Task: estimate the vdW-DF result for Sc4HfPd5 [P4/mmm].
Answer: density of states N(E) averaged over approximately E_F ± 0.2 eV 0.764 states/eV per atom